Computed values

a-Si₃N₄ slab terminated by NH₂ (4.3 nm⁻²) and NH (4.3 nm⁻²), reaction N-H* + SiMe2(nOct)(NMe2) → N-SiMe2(nOct)* + HNMe2 (SiMe2(nOct)(NMe2) = (dimethylamino)dimethyl(octyl)silane), supercell area 2.33 nm², p_gas = 10 Pa / transition-state theory on optB88-vdW//r2SCAN+rVV10 (remark: not checked against measurements; its edge-sharing tetrahedra may be unusually reactive; one patch of a glass that a learned potential made; the slab has a lower form) / activation energy from the local Arrhenius slope for gaseous product desorption at 250 °C 0.50 eV / log10 k_des (k_des in s⁻¹) for the gaseous product at 250 °C 12.2
Hf₀.₅Zr₀.₅O₂:Ga (Pca2₁, 6.25% cation-site substitution, 1.56% of O sites vacant for charge balance), (001) film, equibiaxial strain -2%, one SQS realization (Hf₁₅Zr₁₅Ga₂O₆₃), lowest unconstrained path found for polarization switching in 32 f.u. / HSE06 on r2SCAN+rVV10 geometries (remark: not checked against measurements; the path passes a structure below both polar states) / polarisation switching barrier 36.1 meV per formula unit
amorphous InGaZnO₄, O atom (bonded to 3 In and 1 Zn at 1.98 to 2.16 Å), pristine, quenched model 1 / LAK on r2SCAN geometries (remark: such values missed their lab check; a learned potential made the glass) / ¹⁷O quadrupole coupling constant (C_Q) -2.09 MHz
diamond cubic Si in Fd-3m, Nb on Si's site, charge 0, spin 1/2, about D2d symmetry, nucleus: Nb with 4 Si at 2.51 to 2.52 Å, part of the defect and with the most spin / DD-PBE0 on HSE06 geometries (remark: transition-metal guests' couplings missed their lab check; the orbital term is left out, and may be large) / anisotropic hyperfine constant b of ⁹³Nb (A∥ = a + 2b) -59.0 MHz